{"compound": "PdTaNbSe6", "space_group": "Cm", "system": "Sb substituting for Se (site 1 of 6), 1 in 30", "method": "rVV10", "substitutional energy [eV]": 1.41}